Simulation summary

| Formula | Space group | Functional | Volume [Å3/atom] |
|---|---|---|---|
| AcAl2 | P4/nmm | DFT (r2SCAN) | 26.6 |
| LiSb2Te4 | R3m | DFT (r2SCAN) | 29.8 |
| LaHCl | R-3m | r2SCAN+rVV10 | 22.2 |
| CuBS2 | I-42d | DFT (r2SCAN) | 14.1 |
| CaIrAl | Pnma | DFT (PBE) | 19.6 |
| Ba2IrI2 | R-3m | vdW-DF3-opt2 | 41.8 |
| Na2CoIrS4 | P-3m1 | r2SCAN+rVV10 | 16.9 |
| RaBaH4 | Pmc21 | rev-vdW-DF2 | 19.1 |